According to PBEsol, VRuNb₂O₈ (Immm, no. 71) ((001) in-plane biaxial strain of -1%) (remark: doubtful) has a computed VBM–CBM gap of 0.00 eV.
According to PBE, ordered CdS₀.₅Se₀.₅ (P3m1, no. 156) ((0001) in-plane biaxial strain of -3.6%) has a cell length a of 4.136 Å, a c of 7.222 Å, a ρ_calc of 5.212 g/cm^3, a mean nearest-neighbour (NN) spacing of 2.571 Å, a minimum distance from Cd to its nearest neighbors of 2.550 Å and a longest Cd–X distance (X = first-shell neighbor) of 2.667 Å.
At the PBE+U level, Gd₃CuSi₂ (Pnma, no. 62) shows a cell length a of 11.55 Å, a b of 4.176 Å and a c of 11.46 Å.
At the LDA level, α-GeTe (R3m) (+2.25% biaxial strain in the (0001) plane) shows a computed minimum direct band gap of 0.433 eV.
In the lab, unstrained TlCl (Pm-3m) shows a smallest direct gap of 3.42 eV. At the HSE06@PBE level, TlCl (Fm-3m) (+0.75% shear strain between [110] and [001]) shows a computed minimum direct band gap of 3.239 eV.
According to PBE, HfNb3O8 (C2/m) has a ρ_calc of 6.636 g/cm^3, a mean nearest-neighbour (NN) spacing of 2.051 Å, a cell length a of 9.809 Å, a b of 6.110 Å, a c of 4.887 Å and a β angle of the conventional unit cell of 90.75 °.
At the PBE level, Ti₅Nb₂C₃N₄ (R3m, no. 160) (pressure: 4 GPa) shows a density of states within about 0.4 eV of the Fermi energy of 0.343 states/eV per atom.
At the PET-MAD-S 1.6 (machine-learned potential) level, Hf₃NbO₈ (P4̄m2, no. 115) ((110) in-plane biaxial strain of -1.6%) shows a V/N of 10.6 A^3/atom.